[LAK on r2SCAN geometries] amorphous oxide with a metal composition of In:Ga:Zn = 4:2:3, In atom (bonded to 5 O; 3.50 Å from the defect) at interstitial H (charge -1; as a hydroxyl; nearest metals In at 2.6 Å, In at 2.7 Å, In at 3.0 Å, Zn at 3.0 Å and In at 3.2 Å) (remark: such values missed their lab check, which had only other elements; a learned potential made the glass; metals trap two of the electrons, and in HSE06 such forms are almost never as stable as charge +1): ¹¹⁵In quadrupolar coupling constant C_Q = 309 MHz
[LAK on r2SCAN geometries] low-density a-InGaZnO₄ (ρ = 5.53 g/cm³), In atom (bonded to 5 O at 2.06 to 2.23 Å), pristine, quenched model 2 (remark: such values missed their lab check, which had only other elements; a learned potential made the glass): ¹¹⁵In quadrupolar coupling constant C_Q = 293 MHz
[HSE06 on r2SCAN geometries] amorphous In₂O₃, In atom (bonded to 6 O; 3.40 Å from the defect) at interstitial H (charge -1; as H on metal; nearest metals In at 1.8 Å, In at 2.0 Å, In at 2.2 Å, In at 3.0 Å and In at 3.4 Å) (remark: such values missed their lab check, which had only other elements; a learned potential made the glass; usually not the lowest form at this charge; includes a lasting rearrangement of the glass): ¹¹⁵In quadrupolar coupling constant C_Q = -163 MHz
[HSE06 on r2SCAN geometries] amorphous oxide with a metal composition of In:Ga:Zn = 3:1:1, In atom (bonded to 6 O; to 5 O without the defect; 2.63 Å from the defect) at interstitial H (charge -1; as a hydroxyl; nearest metals Zn at 2.3 Å, Zn at 2.4 Å, Ga at 2.5 Å, Ga at 2.6 Å and In at 2.6 Å) (remark: such values missed their lab check, which had only other elements; a learned potential made the glass; it may ionize in a larger cell; metals trap two of the electrons, and in HSE06 such forms are almost never as stable as charge +1): ¹¹⁵In quadrupolar coupling constant C_Q = 186 MHz
[r2SCAN] amorphous In-Ga mixed oxide with a molar In-to-Ga ratio of 3:1, In atom (bonded to 6 O; 2.87 Å from the defect) at interstitial H (charge -1; as a hydroxyl; nearest metals In at 2.6 Å, Ga at 2.8 Å, Ga at 2.8 Å, In at 2.9 Å and Ga at 3.0 Å) (remark: such values missed their lab check, which had only other elements; a learned potential made the glass; it may ionize in a larger cell; metals trap two of the electrons, and in HSE06 such forms are almost never as stable as charge +1): ¹¹⁵In quadrupolar coupling constant C_Q = 130 MHz, ηQ = 0.71
[r2SCAN] amorphous In-Zn mixed oxide with a molar In-to-Zn ratio of 5:1, In atom (bonded to 5 O; 3.65 Å from the defect) at an O vacancy holding one H (charge +1; as H on metal; the missing O was bonded to 4 In; nearest metals In at 2.0 Å, In at 2.2 Å, In at 2.8 Å, In at 3.0 Å and In at 3.6 Å) (remark: such values missed their lab check, which had only other elements; a learned potential made the glass): ¹¹⁵In quadrupolar coupling constant C_Q = 201 MHz, ηQ = 0.48
[LAK on r2SCAN geometries] amorphous In-Ga-Zn oxide (In:Ga:Zn = 3:1:2), In atom (bonded to 4 O at 2.05 to 2.15 Å), defect-free, quenched sample 1 (remark: such values missed their lab check, which had only other elements; a learned potential made the glass; the sign means little, as η is near 1): ¹¹⁵In quadrupolar coupling constant C_Q = 260 MHz
[HSE06 on r2SCAN geometries] amorphous oxide with a metal composition of In:Ga:Zn = 2:1:2, In atom (bonded to 5 O; 3.82 Å from the defect) at interstitial H (charge -1; as a hydroxyl; nearest metals Zn at 2.4 Å, Ga at 2.5 Å, Ga at 2.6 Å, In at 2.8 Å and Ga at 2.8 Å) (remark: such values missed their lab check, which had only other elements; a learned potential made the glass; the structure isn't a minimum in HSE06; it may ionize in a larger cell; metals trap two of the electrons, and in HSE06 such forms are almost never as stable as charge +1; includes a lasting rearrangement of the glass): ¹¹⁵In quadrupolar coupling constant C_Q = 110 MHz
[r2SCAN] amorphous oxide with a metal composition of In:Ga:Zn = 2:1:1, In atom (bonded to 6 O; 2.71 Å from the defect) at interstitial H (charge -1; as a hydroxyl; nearest metals Ga at 2.4 Å, In at 2.7 Å, In at 2.9 Å, Zn at 2.9 Å and In at 3.1 Å) (remark: such values missed their lab check, which had only other elements; a learned potential made the glass; the structure isn't a minimum in HSE06; it may ionize in a larger cell; metals trap two of the electrons, and in HSE06 such forms are almost never as stable as charge +1; includes a lasting rearrangement of the glass): ¹¹⁵In quadrupolar coupling constant C_Q = -93 MHz, ηQ = 0.66
[LAK on r2SCAN geometries] amorphous In-Ga-Zn oxide (In:Ga:Zn = 1:3:2), In atom (bonded to 5 O at 2.02 to 2.33 Å), defect-free, quenched sample 1 (remark: such values missed their lab check, which had only other elements; a learned potential made the glass): ¹¹⁵In quadrupolar coupling constant C_Q = -320 MHz
[LAK on r2SCAN geometries] amorphous oxide with a metal composition of In:Ga:Zn = 5:1:3, In atom (neighbours O at 2.09, 2.18, 2.27, 2.28 and 2.40 Å; H at 1.78 Å; nearest metal Zn at 2.92 Å; 1.78 Å from the defect) at interstitial H (charge -1; as H on metal; nearest metals In at 1.8 Å, Zn at 1.9 Å, In at 2.7 Å, Zn at 2.8 Å and Zn at 3.6 Å) (remark: such values missed their lab check, which had only other elements; a learned potential made the glass; usually not the lowest form at this charge): ¹¹⁵In quadrupolar coupling constant C_Q = -358 MHz, ηQ = 0.57
[LAK on r2SCAN geometries] amorphous oxide with a metal composition of In:Ga:Zn = 10:1:1, In atom (bonded to 5 O; 3.51 Å from the defect) (the higher in coupling of 2 such) at interstitial H (charge +1; as a hydroxyl; nearest metals In at 2.5 Å, In at 2.7 Å, Zn at 2.7 Å, In at 2.9 Å and In at 3.1 Å) (remark: such values missed their lab check, which had only other elements; a learned potential made the glass): ¹¹⁵In quadrupolar coupling constant C_Q = 178 MHz
[HSE06 on r2SCAN geometries] amorphous In-Zn mixed oxide with a molar In-to-Zn ratio of 2:1, In atom (bonded to 4 O and 1 H; to 6 O without the defect; 2.12 Å from the defect) at an O vacancy holding one H (charge +1; as H on metal; the missing O was bonded to 3 In; nearest metals In at 1.8 Å, In at 2.1 Å, In at 3.5 Å, In at 3.6 Å and In at 3.6 Å) (remark: such values missed their lab check, which had only other elements; a learned potential made the glass; includes a lasting rearrangement of the glass): ¹¹⁵In quadrupolar coupling constant C_Q = -226 MHz
[HSE06 on r2SCAN geometries] amorphous In-Ga oxide (In:Ga = 1:2), In atom (bonded to 6 O; 2.82 Å from the defect) at interstitial H (charge -1; as a hydroxyl; nearest metals In at 2.6 Å, In at 2.8 Å, Ga at 2.9 Å, Ga at 3.0 Å and Ga at 3.4 Å) (remark: such values missed their lab check, which had only other elements; a learned potential made the glass; metals trap two of the electrons, and in HSE06 such forms are almost never as stable as charge +1): ¹¹⁵In quadrupolar coupling constant C_Q = 177 MHz
[LAK on r2SCAN geometries] amorphous oxide with a metal composition of In:Ga:Zn = 2:2:1, In atom (with a share of the trapped electrons; neighbours O at 2.15, 2.15, 2.28, 2.40 and 2.59 Å; nearest metal In at 2.90 Å; 2.73 Å from the defect) at interstitial H (charge -1; as a hydroxyl; nearest metals In at 2.6 Å, In at 2.6 Å, In at 2.7 Å, Ga at 2.8 Å and In at 2.8 Å) (remark: such values missed their lab check, which had only other elements; a learned potential made the glass; it may ionize in a larger cell; metals trap two of the electrons, and in HSE06 such forms are almost never as stable as charge +1): ¹¹⁵In quadrupolar coupling constant C_Q = 311 MHz, ηQ = 0.12
[HSE06 on r2SCAN geometries] amorphous oxide with a metal composition of In:Ga:Zn = 4:1:1, In atom (bonded to 5 O at 2.06 to 2.22 Å), pristine, quenched model 3 (remark: such values missed their lab check, which had only other elements; a learned potential made the glass): ¹¹⁵In quadrupolar coupling constant C_Q = -168 MHz